DFT results

compound & case & method & remark & mean length of the stretching bonds [Å] & Cartesian force constant between the bond's two atoms (along the bond) [eV/Å²] \\
\hline
Q³ α-cristobalite SiO$_{2}$(101) surface (4.9 SiOH nm⁻²) & band of the symmetric C-H stretch of CH3 bonded to Mo (one mode per cell) at the reacting site after the step O-MoCl4* + AlMe3 → O-MoMeCl3* + AlMe2Cl (earlier: MoCl5 binds at O-H and loses Cl as HCl), 1.6 nm² per periodic cell & r2SCAN+rVV10 & the product may have lower forms & 1.097 & 29.6 \\